Computed values

The (10-10) facet of In2Sc3Mg (P-3m1, No. 164) (8.6 Å thick film) was studied in r2SCAN+D3(BJ), where its workfunction equals 3.65 eV.
The (110) facet of B2 iron monosilicide (9.7 Å thick film) was studied in LDA, where its workfunction equals 5.21 eV.
Within HSEsol, the (100) facet of Ti2CoSi2 (P4/mbm, No. 127) (8.8 Å thick film) is found to have a workfunction of 4.16 eV.
The (11-20) facet of AgBaSi (P63/mmc, No. 194) (6.6 Å thick film) was studied in MS0, where its workfunction equals 2.86 eV.
The (001) facet of Ni8ScP2 (C2/m, No. 12) (20.2 Å thick film) was studied in vdW-DF-cx, where its workfunction equals 4.54 eV.
Within HSE06, the (010) facet of Y6C2NTe3 (C2/m, No. 12) (11.3 Å thick film) is found to have a workfunction of 3.12 eV.
The (010) facet of CoZr2Si2 (C2/m, No. 12) (5.8 Å thick film) was studied in HSE06, where its workfunction equals 4.04 eV.
The (110) facet of Ba3O (Cmme, No. 67) (12.0 Å thick film) was studied in HSE06, where its workfunction equals 2.14 eV.
The (11-20) facet of Ir3Si2 (P-3m1, No. 164) (7.9 Å thick film) was studied in r2SCAN+SOC, where its workfunction equals 5.11 eV.
Within r2SCAN, the (101) facet of AlCoFe4 (P4/mmm, No. 123) (10.7 Å thick film) is found to have a workfunction of 4.06 eV.
Within PBEsol, the (001) surface of Pd8InSn2 (Immm) (12.1 Å film) is found to have a workfunction of 4.81 eV.
Within HSE06, a (11-20) film of SrPdSb (about 9 Å thick (on the ordered crystal's own axes)) is found to have a workfunction of 3.99 eV.
Within GAM, the (11-20) facet of ZnTaTiC (R3m, No. 160) (6.1 Å thick film) is found to have a workfunction of 3.22 eV.
Within LDA, the (001) facet of HfNiAs2 (Pnma, No. 62) (19.4 Å thick film) is found to have a workfunction of 5.02 eV.
Within r2SCAN+D3(BJ)-ATM, the (100) surface of LuPd2Si (Pnma) (10.7 Å film) is found to have a workfunction of 4.51 eV.
The (001) facet of Sc3SeS2 (Immm, No. 71) (22.2 Å thick film) was studied in r2SCAN+SOC, where its workfunction equals 2.96 eV.
The (110) facet of AlFeMnNb (F-43m, No. 216) (10.4 Å thick film) was studied in PBEsol, where its workfunction equals 4.62 eV.
The (110) surface of Ta2MoPd (P4/mmm) (6.9 Å film) was studied in r2SCAN, where its workfunction equals 4.64 eV.
The (100) facet of Pt8Ge (I4/mmm, No. 139) (8.3 Å thick film) was studied in PBEsol, where its workfunction equals 5.19 eV.
Within vdW-DF3-opt1, the (110) facet of Cu2HfSc3 (P4/mmm, No. 123) (9.0 Å thick film) is found to have a workfunction of 3.60 eV.
The (110) facet of Ni4Ti (I4/m, No. 87) (15.9 Å thick film) was studied in LDA, where its workfunction equals 4.79 eV.
The (10-10) surface of PtAg5 (P-62m) (12.8 Å film) was studied in r2SCAN+SOC, where its workfunction equals 4.27 eV.
Within v2-sregTM, the (101) surface of Zr4CoPt (P4/mcc) (8.3 Å film) is found to have a workfunction of 3.67 eV.
A (110) slab of Ni4PtFeMn4 (about 9 Å thick, orientation given in the ordered crystal's axes, with chromium in place of the outermost manganese) was studied in HISS, where its workfunction equals 3.96 eV.
The (100) surface of AuAg2 (Immm) (7.1 Å film) was studied in r2SCAN, where its workfunction equals 4.41 eV.
The (10-10) surface of VMoSi (P-62m) (5.7 Å film) was studied in PBEsol, where its workfunction equals 4.87 eV.
Within HISS+SOC, the (010) facet of Al2Fe2La2C (C2/m, No. 12) (4.2 Å thick film) is found to have a workfunction of 3.19 eV.
The (111) surface of RhO2 (Pa-3) (8.3 Å film) was studied in r2SCAN+D3(BJ)-ATM, where its workfunction equals 6.65 eV.
Indium on the germanium site (In_{Ge}) (site 1 of 3) in a sheet of Ge4SSe3 (1 out of 16) was studied in r2SCAN (remark: doubtful), where its workfunction equals 4.06 eV.
The (001) facet of Ga2CuBa (Cmcm, No. 63) (14.2 Å thick film) was studied in PBEsol, where its workfunction equals 3.36 eV.
Within HISS, the (001) facet of Rh2Ru (I4/mmm, No. 139) (22.7 Å thick film) is found to have a workfunction of 4.77 eV.
A (110) slab of Zn5Ir4 (approximately 11 Å thick, {100} in cubic notation, with cadmium replacing the outermost zinc) was studied in MS0, where its workfunction equals 4.90 eV.